compound & space group & system & theory & remark & result \\
\hline
AgTl2CrCl6 & C2/m & (010) surface, 10.3 Å film & DFT (r2SCAN) & - & maximum local spin moment 2.923 μ_B \\
Au2CuTa & - & slab cut parallel to the (110) plane, approximately 8 Å thick, with Li on the outermost Au sites & DFT (r2SCAN) & - & D(E) averaged from about 0.2 eV below to about 0.2 eV above EF 0.664 states/eV per atom \\
AlB3PSbAs2 & Cm & - & PET-MAD-S 1.6 (machine-learned potential) & - & Hill-averaged shear modulus GH 73.28 GPa; Hill-averaged Young's modulus 177.6 GPa; highest zone-center phonon frequency of the computed cell 661.2 cm⁻¹; ΔE_mix vs. Pm AlB3PAs3 and Pm AlB3PSb3 -8.246 meV atom⁻¹; isotropic Poisson ratio (VRH) 0.211; empirical-model Hv 11.06 GPa \\
CrKNa2O4 & I-42m & - & PET-OMat-S (machine-learned potential) & without LO-TO splitting & maximum zone-center phonon frequency (no LO-TO splitting) 750 cm⁻¹ \\
AgSeY2 & Cmcm & (110) facet, film 3.9 angstroms in thickness & DFT (r2SCAN) & - & mean nearest-neighbour distance 2.845 Å; distance between the top and bottom atomic planes of the slab 2.787 Å; minimum nearest-neighbour distance 2.820 Å \\
CuFePt & Imm2 & (010) facet, film 9.1 angstroms in thickness & PBEsol+DMFT & - & calculated band gap 0.00 eV \\
Co3Mn4Ni & I4/mmm & (100) facet, film 8.0 angstroms in thickness & hybrid DFT (HSE06) & - & vacuum work function 4.04 eV \\
Sc3GaO6 & Cmc21 & Cd substituting for Ga, 1 in 4 & DFT (r2SCAN) & - & net spin magnetic moment per cell 1 μ_B; maximum local spin moment 0.339 μ_B \\
Sb2S3 (antimony trisulfide) & P-1 & substitutional Se impurity at the S site (SeS) (site 1 of 6), 1-in-24 replacement & PET-OMat-S+D3(BJ) (machine-learned potential) & doubtful: it relaxed to a cell whose proportions differ from the given one's by over 8% & ΔE_sub 0.31 eV \\
ordered SrZn0.25Hg0.75O2 & R-3m & - & DD-RSH-CAM & - & calculated band gap 5.44 eV \\
SrZrO3 (strontium zirconate) & C2/c & (001) facet, film 11.1 angstroms in thickness & DFT (r2SCAN) & - & electron affinity 1.48 eV \\
Ga4HfV2 & I4/mmm & (101) facet, film 8.0 angstroms in thickness & DFT-PBEsol & - & γ_surf 1.74 J m⁻² \\
Mn7O12Y & Im-3 & substitutional Pb impurity at the Mn site (PbMn) (4-fold site), 1-in-14 replacement & DFT (r2SCAN) & not the ground state; doubtful: it includes the strain energy of another functional's geometry & ΔE_sub 2.88 eV \\
Mg4Cu5Zn & P4/mmm & (110) surface, 8.7 Å film & HSEsol & doubtful: it includes the strain energy of another functional's geometry & γ_surf 1.10 J m⁻² \\
FeGa3 (iron trigallide) & P42/mnm & - & AM05 & - & calculated maximum bandgap in the neighbourhood of the Fermi energy 0.390 eV; calculated gap between the highest occupied and lowest unoccupied levels 0.390 eV \\
NbV5W4 & P4/mmm & - & MS-B86bl & - & D(E) averaged from about 0.2 eV below to about 0.2 eV above EF 0.998 states/eV per atom \\
Ag2Cl3Na & I4/mmm & (100) facet, film 5.8 angstroms in thickness & HISS & - & E_vac − E_VBM 6.74 eV \\
MnS4Sb2 & P-1 & substitutional N impurity at the S site (NS) (site 2 of 4), 1-in-16 replacement & hybrid DFT (HSE06) & not the ground state; doubtful: it includes the strain energy of another functional's geometry & ΔE_sub 2.55 eV \\
Au2CrPd3 & P2/m & substitutional Ag impurity at the Pd site (AgPd) (next to 6 Au, 2 Cr and 4 Pd), 1-in-12 replacement & DFT (r2SCAN) & - & D(E) averaged from about 0.4 eV below to about 0.4 eV above EF 0.734 states/eV per atom; net spin magnetic moment per cell 0.000 μ_B; maximum local spin moment 3.702 μ_B \\
TaZn7 & Fm-3m & neutral missing Zn atom (VZn) (next to 2 Ta and 10 Zn), 32 atoms per supercell & HSE03 & - & D(E) averaged from about 0.4 eV below to about 0.4 eV above EF 0.294 states/eV per atom \\
ordered Mn2Ga0.5Al2.5 & C2/m & (100) facet, film 11.8 angstroms in thickness & DFT (r2SCAN) & - & mean nearest-neighbour distance 2.554 Å; distance between the top and bottom atomic planes of the slab 10.49 Å; minimum nearest-neighbour distance 2.508 Å \\
BaMoNiO6Sr & F-43m & - & DFT-PBEsol & - & maximum local spin moment 1.560 μ_B \\
AlBCu2Se4 & I-4 & (100) facet, film 13.4 angstroms in thickness & HISS+SOC & - & E_vac − E_VBM 6.52 eV \\
ordered Sc0.6In0.2Ga0.2N & Imm2 & - & DFT (LDA) & - & calculated lowest direct bandgap 1.014 eV \\